Computed values

Task: estimate the r2SCAN with spin-orbit coupling, self-consistent result for MnV5Te6 in P-31m.
Answer: MCA constant K from self-consistent r2SCAN calculations -0.75 MJ/m³ and magnetocrystalline anisotropy energy per magnetic site in r2SCAN with self-consistent spin-orbit coupling -0.216 meV

Task: estimate the r2SCAN+DMFT at 600 K with a fixed double counting result for Co3Ni in P6_3/mmc (double counting: fixed, bands: r2scan, kelvin: 600).
Answer: smaller of the magnetic-ion shares of the valence and conduction band edge states in DMFT, taken as 0 when no gap exists or a wide band sets it 0.00 % and site-averaged persistent magnetic moment μ_Co in DMFT 0.76 μB